DFT results

1. β-Si3N4(0001) terminated with 6.0 NH2 and 6.0 NH groups per nm², reaction N-Zr(C5H5)(NMe2)2* + NH3 → N-Zr(C5H5)(NH2)(NMe2)* + HNMe2 (co-reactant's ligand exchange; following N-H* + ZrCp(NMe2)3 → N-Zr(C5H5)(NMe2)2* + HNMe2; the grafted Zr is bonded to one NH of the surface), surface cell area 1.50 nm²: ωB97M-V//r²SCAN+rVV10 (remark: not checked against measurements) precursor-state adsorption energy before reaction (negative = bound) -0.38 eV, E(separated products) − E(separated reactants) 0.15 eV, ΔE_rxn from the separated reactants to the separated products, at the most favourable site found -0.07 eV, E_rxn with the gaseous product still adsorbed, relative to the separated reactants -0.02 eV, desorption energy of the volatile product 0.17 eV
2. gas-phase reaction Ir(C5Me5)(C2H4)2 + NH3 → Ir(NH2)(C2H4)2 + C5Me5H: ωB97M(2)//PBE0-D3(BJ) (remark: not checked against measurements) ΔH_rxn at 298 K 269.3 kJ/mol